Simulation summary

We ran CHGNet 0.3.0 (machine-learned potential) on magnesium zinc oxide (MgZn3O4) [No. 156] (uniaxially strained by +2.25% along [0001]) and found that its strain-induced change in total energy is 2.008 meV/atom and its σ_uniaxial (tensile > 0) is 2.440 GPa.
When orthorhombic BaSi2 (+1.6% equibiaxial strain in (010), other strain components zero) is calculated with DFT (r2SCAN), the strain-induced change in total energy is 3.454 meV/atom and the average of the two in-plane principal stresses (tension taken as positive) is 1.115 GPa.
When intermetallic SrMg2Bi2 [No. 139] (+2% equibiaxial strain in (001), other strain components zero) is calculated with PBEsol+D3, the strain-induced change in total energy is 5.959 meV/atom and the average of the two in-plane principal stresses (tension taken as positive) is 1.561 GPa.
We ran DFT-PBEsol on indium gallium phosphide (InGa6P7) [No. 160] (ε_biax = +2% in the (0001) plane) and found that its strain-induced change in total energy is 9.078 meV/atom and its average of the two in-plane principal stresses (tension taken as positive) is 3.377 GPa.
We ran PET-OMAD-S (machine-learned potential) on sodium yttrium ruthenium hydride (NaYRuH6) [No. 216] (ε_biax = -2.4% in the (111) plane) and found that its strain-induced change in total energy is 4.782 meV/atom and its average of the two in-plane principal stresses (tension taken as positive) is -3.557 GPa.
We ran GFN1-xTB (tight binding) on wurtzite BeSe [P63mc] (+3% biaxial strain in the (11-20) plane, other dimensions held) and found that its strain-induced change in total energy is 20.45 meV/atom and its average of the two in-plane principal stresses (tension taken as positive) is 6.000 GPa.
We ran PET-OMAD-S (machine-learned potential) on cadmium mercury zinc telluride (Cd2HgZnTe4) [No. 156] (sheared by +6.75% between the [0001] and [11-20] axes) and found that its strain-induced change in total energy is 5.820 meV/atom and its stress in shear is 0.841 GPa.
When rhombohedral KNbO3 [No. 160] (ε_biax = +1% in the (0001) plane) is calculated with SevenNet-0+D3(BJ) (machine-learned potential), the strain-induced change in total energy is 2.109 meV/atom and the average of the two in-plane principal stresses (tension taken as positive) is 2.504 GPa.
We ran N12 on strontium calcium oxide (SrCa5O6) [No. 12] (ε_biax = -1.5% in the (001) plane) and found that its strain-induced change in total energy is 5.278 meV/atom and its average of the two in-plane principal stresses (tension taken as positive) is -3.735 GPa.
We ran DFT-PBEsol on intermetallic NiCuSn4 [No. 123] (sheared by +3.6% between the [110] and [001] axes) (remark: doubtful) and found that its strain-induced change in total energy is 2.040 meV/atom.
When magnesium cadmium zinc oxide (Mg2CdZnO4) [No. 115] (uniaxially strained by +0.5% along [001]) is calculated with DFT-PBEsol, the strain-induced change in total energy is -0.070 meV/atom and the σ_uniaxial (tensile > 0) is 0.230 GPa.
We ran DFT (r2SCAN) on BeTe [F-43m] (+2.25% shear strain between [110] and [001]) and found that its strain-induced change in total energy is 1.866 meV/atom and its stress in shear is 1.169 GPa.
When In2AlP2As [No. 119] (ε_biax = -1.6% in the (001) plane) is calculated with DFT (r2SCAN), the strain-induced change in total energy is 4.198 meV/atom and the average of the two in-plane principal stresses (tension taken as positive) is -1.720 GPa.
We ran r²SCAN+D3(BJ) on Ca2CdIBr5 [No. 8] (uniaxially strained by +2.4% along [010]) and found that its strain-induced change in total energy is 2.069 meV/atom and its σ_uniaxial (tensile > 0) is 0.848 GPa.
We ran PBEsol+D3(BJ) on In2AlBN4 [No. 82] (uniaxially strained by +2% along [110]) and found that its strain-induced change in total energy is 3.381 meV/atom and its σ_uniaxial (tensile > 0) is 4.782 GPa.
We ran r²SCAN+D4 on Mg2Hg4Se5S [No. 8] (ε_biax = -0.75% in the (100) plane) and found that its strain-induced change in total energy is 0.643 meV/atom and its average of the two in-plane principal stresses (tension taken as positive) is -0.501 GPa.
When Pb3Sn3Se2Te4 [C2/m] (+1.5% biaxial strain in the (010) plane) is calculated with DFT (r2SCAN), the strain-induced change in total energy is 3.121 meV/atom and the average of the two in-plane principal stresses (tension taken as positive) is 1.003 GPa.
We ran DFT-PBEsol on rhombohedral BaTiO3 (+1.6% equibiaxial strain in (11-20), other strain components zero) and found that its strain-induced change in total energy is 5.645 meV/atom and its average of the two in-plane principal stresses (tension taken as positive) is 4.195 GPa.
We ran DFT (r2SCAN) on cesium aluminum selenide (CsAlSe3) [No. 9] (ε_biax = +1.6% in the (001) plane) and found that its strain-induced change in total energy is 1.036 meV/atom and its average of the two in-plane principal stresses (tension taken as positive) is 0.324 GPa.
When ferroelectric orthorhombic HfO2 (ε_biax = +1% in the (100) plane) is calculated with DFT (r2SCAN), the strain-induced change in total energy is 3.229 meV/atom and the average of the two in-plane principal stresses (tension taken as positive) is 4.631 GPa.
We ran MACE-MPA-0 (machine-learned potential) on hafnium sulfide (Hf2S) [No. 194] (ε_biax = -1.5% in the (0001) plane) and found that its strain-induced change in total energy is 9.356 meV/atom and its average of the two in-plane principal stresses (tension taken as positive) is -5.152 GPa.
We ran Stillinger-Weber (force field) on beta-GaN (ε_biax = -0.8% in the (001) plane) and found that its strain-induced change in total energy is 1.514 meV/atom and its average of the two in-plane principal stresses (tension taken as positive) is -2.654 GPa.
We ran DFT-PBEsol on Si2N2O [Cmc21] (-4.5% biaxial strain in the (010) plane) and found that its strain-induced change in total energy is 46.58 meV/atom and its average of the two in-plane principal stresses (tension taken as positive) is -14.01 GPa.
We ran DFT (r2SCAN) on tetragonal PbTiO3 [No. 99] (ε_biax = +4.5% in the (110) plane) and found that its strain-induced change in total energy is 27.83 meV/atom and its average of the two in-plane principal stresses (tension taken as positive) is 7.408 GPa.
When chalcopyrite CuGaS2 [I-42d] (-1% uniaxial strain along [110]) is calculated with DFT (LDA), the strain-induced change in total energy is 0.644 meV/atom and the σ_uniaxial (tensile > 0) is -1.129 GPa.
When hexagonal-diamond Ge [P63/mmc] (-1.2% biaxial strain in the (11-20) plane) is calculated with Tersoff (force field), the strain-induced change in total energy is 3.674 meV/atom and the average of the two in-plane principal stresses (tension taken as positive) is -2.213 GPa.
We ran MACE-MPA-0 (machine-learned potential) on palladium nickel fluoride (PdNiF6) [No. 148] (sheared by +2.25% between the [0001] and [11-20] axes) and found that its strain-induced change in total energy is 0.994 meV/atom and its stress in shear is 1.098 GPa.
When RaAuSeF [No. 129] (ε_biax = -0.5% in the (110) plane) is calculated with DFT (r2SCAN), the strain-induced change in total energy is 0.175 meV/atom and the average of the two in-plane principal stresses (tension taken as positive) is -0.247 GPa.
We ran MACE-MPA-0 (machine-learned potential) on indium aluminum phosphide (In3AlP4) [No. 160] (sheared by +1.5% between the [11-20] and [0001] axes) and found that its strain-induced change in total energy is 0.477 meV/atom and its stress in shear is 0.406 GPa.
When Cd2Mg3S2Te3 [No. 160] (+2% equibiaxial strain in (0001), other strain components zero) is calculated with DFT (r2SCAN), the strain-induced change in total energy is 7.280 meV/atom and the average of the two in-plane principal stresses (tension taken as positive) is 1.863 GPa.
We ran rev-vdW-DF2 on BaCu2GeSe4 [No. 23] (ε_biax = +0.75% in the (001) plane) and found that its strain-induced change in total energy is 0.596 meV/atom and its average of the two in-plane principal stresses (tension taken as positive) is 0.483 GPa.
When beryllium zinc selenide (BeZnSe2) [No. 156] (uniaxially strained by -3% along [0001]) is calculated with DFT-PBEsol, the strain-induced change in total energy is 8.005 meV/atom and the σ_uniaxial (tensile > 0) is -4.290 GPa.